Simulation summary

Within HSE, a Ga-site vacancy (V_Ga) in ZB GaAs (charge 0, spin 3/2, about C3v symmetry, nucleus: As with 4 Ga at 2.45 to 2.47 Å, 4.02 Å from the atom with the most spin, mean of 3 alike) (remark: rough, as it's sensitive to the k-mesh) is found to have a quadrupole coupling constant e²qQ/h of ⁷⁵As of 17.2 MHz and an EFG asymmetry parameter η of 0.12.